Calculated properties

La3PbB [Pm-3m] by DFT-r2SCAN => heat of formation -0.44 eV atom⁻¹
Ti4CoAu [P4/mmm] by SevenNet-0 (machine-learned potential) => volume 15.7 Å^3/atom
Al3NO7 [R3m] by GW (G0W0@HSE06) => calculated minimum direct band gap 6.578 eV
CdPb4Se5 [I4/mmm], in the unit cell of CdSn4Se5 by DFT-PBEsol => bulk modulus K 72 GPa
Ni4B [R-3m] by DFT-r2SCAN => maximum local spin moment 0.635 μB, average DOS within approximately ±0.2 eV of the Fermi level 0.762 states/eV per atom, spin polarisation in the vicinity of the Fermi level -47.58 %
Ca2LuNi7P3 [I-4m2], on the lattice of Ca2LuPt7P3 by PBEsol+DMFT => maximum PM-phase persistent d-shell moment 0.203 μB, largest unscreened (instantaneous) d-shell local moment 1.010 μB, mass enhancement m*/m 1.561
IrF4 [Fdd2] by DFT-PBEsol => average DOS within approximately ±0.2 eV of the Fermi level 0.667 states/eV per atom, spin polarisation in the vicinity of the Fermi level -94.59 %
Au3Cu [Pmmn] by DFT-r2SCAN => Debye characteristic temperature from elastic data 147.6 K
Ni3CuInBi [P-6m2] by DFT-PBEsol => heat of formation 0.14 eV atom⁻¹
HfZr2Ni4Ge4 [Immm], uniaxial strain ∥ [100]: -0.5% by DFT-r2SCAN => unit-cell parameter a 3.893 Å, cell length b 6.489 Å, cell parameter along the c axis 12.93 Å, density 9.008 g/cc, average nearest-neighbour interatomic distance 2.492 Å, minimum distance from Hf to its nearest neighbors 2.747 Å
Rb4TiVF10 [C2/m] by vdW-DF-C09 (remark: doubtful: it includes the strain energy of another functional's geometry) => heat of formation -3.33 eV atom⁻¹
Y4Ir3Au [P4/mmm], uniaxial ε_[100] = +3%, ε_⊥ = 0 by DFT-r2SCAN (remark: doubtful) => average DOS within approximately ±0.2 eV of the Fermi level 0.454 states/eV per atom